Simulation summary

According to r²SCAN+rVV10 with HSE06 band edges, Fm-3m Al(111) on P-3m1 CaMg2As2(0001) (remark: this method failed a lab check: a barrier's change between two metals on one substrate) has an electron barrier of 1.33 eV and a hole barrier of 0.515 eV.
According to r²SCAN+rVV10 with HSE06 band edges, cubic NaCl(100) with an orthorhombic YSi(111) overlayer (remark: this method failed a lab check: a barrier's change between two metals on one substrate) has an electron barrier of 1.91 eV and a hole barrier of 4.78 eV.
According to r²SCAN+rVV10 with HSE06 band edges, cubic CeO$_2$(111) with a hexagonal Ti(0001) overlayer (remark: this method failed a lab check: a barrier's change between two metals on one substrate) has an electron barrier of 0.693 eV and a hole barrier of 2.78 eV.
At the r²SCAN+rVV10 with HSE06 band edges level, hexagonal AlN(10$\bar{1}$0) with a tetragonal Sn(100) overlayer (remark: this method failed a lab check: a barrier's change between two metals on one substrate) shows an electron barrier of 2.47 eV and a hole barrier of 3.17 eV.
According to r²SCAN+rVV10 with HSE06 band edges, cubic K$_2$Te(110) with a tetragonal MoSi$_2$(001) overlayer (remark: this method failed a lab check: a barrier's change between two metals on one substrate) has an electron barrier of 0.909 eV and a hole barrier of 1.87 eV.
At the r²SCAN+rVV10 with HSE06 band edges level, Pnma CoB(001) on P42/mnm SnO2(100), fit 2 (remark: this method failed a lab check: a barrier's change between two metals on one substrate) shows an electron barrier of -0.182 eV and a hole barrier of 3.04 eV.
According to r²SCAN+rVV10 with HSE06 band edges, 1L-ZrSe$_2$ contacted by NbSe$_2$ (remark: this method failed a lab check: a barrier's change between two contacts, against spectra) has an electron barrier of 0.751 eV and a hole barrier of 0.292 eV.
At the r²SCAN+rVV10 with HSE06 band edges level, trigonal MgBr$_2$(0001) with an orthorhombic Ru$_5$Si$_3$(100) overlayer (remark: this method failed a lab check: a barrier's change between two metals on one substrate) shows an electron barrier of 1.01 eV and a hole barrier of 4.45 eV.
According to r²SCAN+rVV10 with HSE06 band edges, I41/amd MoB(001) on P63mc AlN(10-10) (remark: this method failed a lab check: a barrier's change between two metals on one substrate) has an electron barrier of 3.42 eV and a hole barrier of 2.23 eV.
According to r²SCAN+rVV10 with HSE06 band edges, cubic K$_2$Se(111) with a cubic LaPt$_2$(111) overlayer (remark: this method failed a lab check: a barrier's change between two metals on one substrate) has an electron barrier of 0.0328 eV and a hole barrier of 2.93 eV.
According to r²SCAN+rVV10 with HSE06 band edges, rhombohedral GaBO$_3$(10$\bar{1}$1) with a cubic Au(111) overlayer (remark: this method failed a lab check: a barrier's change between two metals on one substrate) has an electron barrier of 2.80 eV and a hole barrier of 3.50 eV.
At the r²SCAN+rVV10 with HSE06 band edges level, Im-3m V(100) on Fd-3m Ge(100) (remark: this method failed a lab check: a barrier's change between two metals on one substrate) shows an electron barrier of 0.712 eV and a hole barrier of -0.0415 eV.